Computed values

Crystal & Space group & System & Functional & Remark & Result \\
\hline
gallium zinc oxide (amorphous, 1 Ga per 2 Zn) & - & Zn atom (bonded to 3 O; to 4 O without the defect; 2.80 Å from the defect) at an O vacancy holding two H (charge +2; as one H on metal and a hydroxyl; the missing O was bonded to 1 Ga and 3 Zn; nearest metals Ga at 1.7 Å, Zn at 2.3 Å, Zn at 2.8 Å, Zn at 3.0 Å and Zn at 3.4 Å) & r2SCAN meta-GGA & such values missed their lab check; a learned potential made the glass & ⁶⁷Zn C_Q 49.0 MHz; η$_{Q}$ 0.69 \\
Ge–O bond cleavage by HF in the germanium silicate cluster model GeF$_{3}$-OSi(OH)$_{3}$ in aqueous solution & - & 3 extra explicit H2O, [etchant] = 1 M, associative pathway & ωB97M-V/SMD//B3LYP-D4 & this method missed its lab check; no saddle was found, so a constrained structure stands in for it & ΔE$_{elec}$ of TS1 (Ge-O formation) vs. separated reactants -36.1 kJ mol⁻¹ \\
aqueous [Ce(C2H6O7P2)(OH)(H2O)5]⁺ & - & dodecahedral, singlet, ligand bound by 2 phosphoryl O, protonated at alcohol O and phosphoryl O ×2; ligand, in any protonation state: 1-hydroxyethane-1,1-diphosphonate & ωB97M-V/SMD//B3LYP-D4 with no outer waters & - & energy of the highest occupied molecular orbital -10.028 eV; LUMO energy (may be a diffuse state) -1.783 eV; continuum solvation energy -590.9 kJ mol⁻¹; μ (center-of-mass origin) 30.31 D \\
the gas-phase protolysis BI2CH3 + HI → BI3 + CH4 & - & - & transition-state theory with Eckart tunneling on r²SCAN-D4//ωB97X-D3(BJ) & the same calculation in ωB97M-V missed its lab check on rates & log₁₀[k$_{∞}$(100 °C)/(cm³ molec⁻¹ s⁻¹)] -28.7; log₁₀[k$_{∞}$(200 °C)/(cm³ molec⁻¹ s⁻¹)] -25.7; log₁₀[k$_{∞}$(300 °C)/(cm³ molec⁻¹ s⁻¹)] -23.6; log₁₀[k$_{∞}$(400 °C)/(cm³ molec⁻¹ s⁻¹)] -22.2 \\
gallium(III) nitride & - & Sc substituting for Ga next to a N self-interstitial, M$_{tot}$ = 1 μ_B at q = 0, M$_{tot}$ = 0 μ_B at q = -1 & DD-r²SCAN & such values missed their lab check & luminescence band width at 0 K for capture of a hole by the defect with charge -1 0.42 eV \\
reaction [WO$_{3}$(OH)]⁻ + C$_{4}$H$_{6}$O$_{5}$ ⇌ [WO$_{2}$(C$_{4}$H$_{4}$O$_{5}$)(OH)]⁻ + H$_{2}$O in aqueous solution & - & ligand, in any protonation state: L-malate & r²SCAN-D4/SMD//B3LYP-D4 with 12 explicit outer waters & not checked against measurements, and ωB97M-V/SMD's mean absolute error on binding constants is 2.5 log units & common logarithm of the reaction equilibrium constant at 25 °C 9.6 \\
oxidative-addition intermediate for RhCl3(g) + GeH4(g) → RhH(GeH3)Cl3(g) & - & in the singlet state, with the new bonds and those yet to be cleaved & PBE0-D3(BJ)//ωB97X-D3(BJ) & not checked against measurements; a ground state's spin is unsure & enthalpy at 298 K with respect to the infinitely separated reactants -56.8 kJ mol⁻¹ \\
diamond cubic Si & Fd-3m & Se on Si's site next to interstitial H, charge 0, spin 1/2, about C3v symmetry, nucleus: H with 1 Si at 1.53 Å, part of the defect, 5.96 Å from the atom with the most spin & PBEsol on HSE06 geometries & the cell is far too small for this state & ¹H Fermi contact coupling 9.31 MHz; ¹H dipolar hyperfine coupling T (A∥ = a$_{iso}$ + 2T) 0.09 MHz; spin density integrated over the atom's Voronoi cell 0.005 electrons \\
4H-carborundum & - & Mg substituting for Si next to Ti substituting for Si, 4H polytype, charge 0, spin 1, on the quasi-cubic site of Si and the quasi-cubic site of Si, about C1 symmetry, nucleus: Ti with 4 C at 1.91 to 2.03 Å, part of the defect, 4.98 Å from the atom with the most spin & r²SCAN on HSE06 geometries & the ground state is unsure & spin density integrated over the atom's Voronoi cell 0.038 electrons \\
moly disilicide & - & [3$\bar{3}$1]-oriented step edge on the (110) face, C11b structure, unreconstructed, one layer high & DFT (PBEsol) & the same calculation in r2SCAN+rVV10 missed its lab check; not converged with the slab's thickness or the k-mesh & edge energy per length divided by that of the step parallel to [1$\bar{1}$0] 3.93 \\
a-InGaZnO (In:Ga:Zn = 5:1:6) & - & Ga atom (neighbours O at 1.84, 2.01, 2.04 and 2.07 Å; H at 1.68 Å; nearest metal Zn at 2.80 Å; 1.68 Å from the defect) at an O vacancy holding two H (charge +2; as one H on metal and a hydroxyl; the missing O was bonded to 2 In and 1 Ga; nearest metals Ga at 1.8 Å, In at 2.3 Å, In at 2.4 Å, Zn at 3.4 Å and Zn at 3.7 Å) & HSE06 ΔSCF on r²SCAN geometries & not checked against measurements; a learned potential made the glass; without the cell's charged background, about 0.2 eV higher per unit of positive charge & Ga 2p XPS binding energy shift vs. the mean over Ga atoms in the defect-free film 0.20 eV \\
gaseous Zn(NHtBu) & - & name: (tert-butylamido)zinc & binary-encounter-Bethe (BEB) theory on G0W0 levels//ωB97X-D3(BJ) & not checked against measurements & Maxwellian EII rate coefficient at kT_e = 2 eV 7.6e-16 m³/s; Maxwellian EII rate coefficient at kT_e = 3 eV 4.7e-15 m³/s; Maxwellian EII rate coefficient at kT_e = 5 eV 2.6e-14 m³/s; Maxwellian EII rate coefficient at kT_e = 10 eV 1.3e-13 m³/s \\
polar orthorhombic (Pca21) HfO$_{2}$ with Lu on 6.25% of the cation sites and compensating vacancies on 1.56% of the O sites & - & (001) film, in-plane biaxial strain 0%, a single quasi-random Hf$_{30}$Lu$_{2}$O$_{63}$ configuration, best (lowest) unconstrained path found for reversing P in 32 f.u. & r²SCAN+rVV10 & - & volume per cation at the transition state 33.47 Å^3; computed band-gap energy (at the transition state) 4.1 eV \\
aluminium nitride & - & S substituting for N next to Ti substituting for Al, most stable geometry for each charge state & HSE06 hybrid DFT & not checked against measurements & lowest principal elastic dipole moment at charge 0 (positive sign: defect expands the lattice) 19.0 eV; second-largest principal component of the elastic dipole tensor for charge state 0 (positive if the defect expands the lattice) 24.9 eV; P$_{1}$ in the 0 charge state (elastic dipole principal values ordered P$_{1}$ ≥ P$_{2}$ ≥ P$_{3}$, positive for dilatation of the crystal) 24.9 eV \\
gaseous Ru(vtms)(CO)3 & - & name: tricarbonyl(vinyltrimethylsilane)ruthenium & binary-encounter-Bethe (BEB) theory on G0W0 levels//ωB97X-D3(BJ) & not checked against measurements & Maxwellian EII rate coefficient at kT_e = 2 eV 1.2e-15 m³/s; Maxwellian EII rate coefficient at kT_e = 3 eV 8.1e-15 m³/s; Maxwellian EII rate coefficient at kT_e = 5 eV 4.7e-14 m³/s; Maxwellian EII rate coefficient at kT_e = 10 eV 2.4e-13 m³/s \\
9.7 nm⁻² geminal-silanol α-quartz SiO$_{2}$(0001) modified by Cl replacement of OH at 9.7 nm⁻² & - & recoil ejection of SiCl3 from the surface, single 15.58 eV recoil event, entire SiCl$_{3}$ fragment knocked perpendicularly away from the surface, initially held by 1 Si–O bond with its Si atom 1.94 Å lower than the highest atom, lateral cell area 1.44 nm², 0 K & r²SCAN molecular dynamics & - & potential energy change at 12.5 fs 1.27 eV; potential energy change at 24.04 fs 2.81 eV; potential energy change at 36.37 fs 4.91 eV; potential energy change at 52.99 fs 6.55 eV; potential energy change at 72.79 fs 8.28 eV; potential energy change at 111.79 fs 10.66 eV \\